First-principles data

- ordered PbGe₀.₅Si₀.₅O₄ (No. 143): SevenNet-l3i5 (machine-learned potential) formation energy -1.31 eV per atom